HSE06 gives a (010)-oriented slab of Mn2Ag2AlS6 (film thickness ~10 Å, plane indexed on the ordered lattice, O replacing the outermost S atoms) a max. atomic spin moment ms of 3.235 μB.